Simulation summary

According to HSE, Rb₈Fe₂O₇ in No. 14 has a largest sphere-integrated Fe moment magnitude of 3.74 μ_B and a largest sphere-integrated O moment magnitude of 0.19 μ_B.